| formula | symmetry | case | functional | DOS within ~0.2 eV of E_F [states/eV per atom] |
|---|---|---|---|---|
| NbV₂B₄ | Immm, No. 71 | at the lattice parameters of Zr₂NbB₄ | DFT (PBEsol) | 0.540 |